PtMg3Gd3Ge2 [#189] by r²SCAN → mean Bader charge (Gd) 1.43 e, mean Bader charge (Mg) 1.46 e, mean Bader charge (Pt) -3.82 e, mean Bader charge (Ge) -2.42 e
Ca2Co [I4/mmm] by r²SCAN (remark: With all its spins parallel, the crystal lies 106 meV per spin above this order in r2SCAN, which is far more than in the model. So its spins don't follow the model, and none of these values can be relied on) → mean spins with what they induce (Co) 0.99 μB
TaInS2 [#194] by r²SCAN → permittivity at 633 nm (ε1) 2.7, permittivity at 633 nm (ε2) 9.1
PaScK2S4 [#10] by r²SCAN → volume 24.8 Å³/atom
Pd5SbAs [P4/mmm] by r²SCAN → width of hyperbolic range 0.00 eV, mean interband ε2 from 800 to 2500 nm 26
SnKSe3 [#2] by r2SCAN+rVV10 → electron effective mass 0.51 m_e
BaFe2Al3 [Cmcm] by r²SCAN → largest spin moment within a sphere 2.59 μB, best other order less best altermagnet -351 meV per magnetic atom
YNi3Al9 [R32] by r²SCAN → nearest neighbours (Ni–Al) 2.31 Å, nearest neighbours (Y–Al) 2.98 Å
half-Heusler PtTiGe by r²SCAN → elastic constant (C11) 227 GPa, elastic constant (C12) 138 GPa, elastic constant (C44) 88.8 GPa
LiRbSiAs2 [#12] by r2SCAN+rVV10 → nearest neighbours (Si–As) 2.34 Å, nearest neighbours (Li–As) 2.46 Å, nearest neighbours (Rb–As) 3.46 Å
AuLa5Te4 [#87] by r2SCAN+rVV10 → states at Fermi level with spin-orbit coupling 0.43 per eV per atom
YCaTe2 [#166] by r2SCAN+rVV10 → unscreened plasma energy of free electrons 4.06 eV, least unscreened plasma energy over polarisations 3.31 eV, lowest plasmon 1.63 eV, interband onset 0.89 eV, width of clear window above plasmon 0.27 eV, sunlight absorbed by an opaque piece 62 %